{"formula": "hexagonal Mn-Ga compound Mn3Ga", "sg": "#194", "case": "(10-10) facet, 8.8 Å thick film", "xc": "PBEsol", "remark": "not the ground state; doubtful", "density of electronic states g(E) within roughly 0.2 eV on either side of the Fermi level [states/eV per atom]": 1.108, "spin polarization near the Fermi level [%]": -1.08, "maximum atom-resolved spin moment [μ_B]": 2.508}
{"formula": "monoclinic Sr-Pd-Zn compound Sr2Pd2Zn3", "sg": "#12", "case": "(110) facet, 11.4 Å thick film", "xc": "r2SCAN+D3(BJ)-ATM", "density of electronic states g(E) within roughly 0.2 eV on either side of the Fermi level [states/eV per atom]": 0.461}
{"formula": "tetragonal Y-Sc compound YSc4", "sg": "#87", "case": "(110) facet, 5.2 Å thick film", "xc": "HSE06", "density of electronic states g(E) within roughly 0.2 eV on either side of the Fermi level [states/eV per atom]": 1.466}
{"formula": "tetragonal Mg-Sc-Ru compound MgSc3Ru2", "sg": "#123", "xc": "r2SCAN", "remark": "doubtful", "density of electronic states g(E) within roughly 0.2 eV on either side of the Fermi level [states/eV per atom]": 0.613}
{"formula": "Ru2Co3", "sg": "Immm", "case": "(110) surface, 8.4 Å film", "xc": "HSE06", "remark": "doubtful: the cells may be in different spin or electronic states, so their differences needn't come from the stated change", "density of electronic states g(E) within roughly 0.2 eV on either side of the Fermi level [states/eV per atom]": 0.398, "spin polarization near the Fermi level [%]": 2.45, "maximum atom-resolved spin moment [μ_B]": 2.205}
{"formula": "Sc2SnN", "sg": "R-3m", "case": "(11-20) surface, 9.8 Å film", "xc": "r2SCAN+D3(BJ)", "density of electronic states g(E) within roughly 0.2 eV on either side of the Fermi level [states/eV per atom]": 0.474}
{"formula": "tetragonal Mo-Rh-Zn compound Mo4Rh5Zn", "sg": "#123", "case": "(110) facet, 5.8 Å thick film", "xc": "r2SCAN", "density of electronic states g(E) within roughly 0.2 eV on either side of the Fermi level [states/eV per atom]": 0.968}
{"formula": "orthorhombic Ti-Ga compound Ti3Ga", "sg": "#59", "xc": "HSE06", "density of electronic states g(E) within roughly 0.2 eV on either side of the Fermi level [states/eV per atom]": 0.511}
{"formula": "MnFe2PtNi2", "sg": "P4mm", "case": "(110) surface, 7.4 Å film", "xc": "HSE06", "remark": "not the ground state; doubtful: the cells may be in different spin or electronic states, so their differences needn't come from the stated change", "density of electronic states g(E) within roughly 0.2 eV on either side of the Fermi level [states/eV per atom]": 0.285, "spin polarization near the Fermi level [%]": -33.31, "maximum atom-resolved spin moment [μ_B]": 4.401}
{"formula": "tetragonal Rh-Co compound RhCo4", "sg": "#139", "case": "(110) facet, 7.2 Å thick film", "xc": "HSE06", "remark": "doubtful: the cells may be in different spin or electronic states, so their differences needn't come from the stated change", "density of electronic states g(E) within roughly 0.2 eV on either side of the Fermi level [states/eV per atom]": 0.268, "spin polarization near the Fermi level [%]": -14.20, "maximum atom-resolved spin moment [μ_B]": 2.323}
{"formula": "cubic Hf-Au-Zn compound HfAu2Zn", "sg": "#225", "case": "(110) facet, 6.9 Å thick film", "xc": "LDA", "density of electronic states g(E) within roughly 0.2 eV on either side of the Fermi level [states/eV per atom]": 0.625}
{"formula": "BaSr2Ga2Si2", "sg": "Immm", "case": "(100) surface, 10.4 Å film", "xc": "r2SCAN", "density of electronic states g(E) within roughly 0.2 eV on either side of the Fermi level [states/eV per atom]": 0.743}
{"formula": "monoclinic NbS2Te2W", "sg": "#8", "case": "sheet, 1L", "xc": "TM", "density of electronic states g(E) within roughly 0.2 eV on either side of the Fermi level [states/eV per atom]": 0.627}
{"formula": "hexagonal Ba-Ir-Cu-Zn compound Ba4IrCuZn2", "sg": "#187", "case": "(11-20) facet, 8.9 Å thick film", "xc": "HSE06", "density of electronic states g(E) within roughly 0.2 eV on either side of the Fermi level [states/eV per atom]": 0.643}
{"formula": "orthorhombic zirconium copper silicide (Zr2CuSi4)", "sg": "#63", "case": "(001) facet, 9.2 Å thick film", "xc": "PBEsol", "density of electronic states g(E) within roughly 0.2 eV on either side of the Fermi level [states/eV per atom]": 0.479}
{"formula": "Hf-Zn-In compound Hf3Zn2In", "case": "(101) film, approximately 12 Å in thickness, {301}-oriented with respect to the parent tetragonal axes", "xc": "PBEsol", "density of electronic states g(E) within roughly 0.2 eV on either side of the Fermi level [states/eV per atom]": 1.051}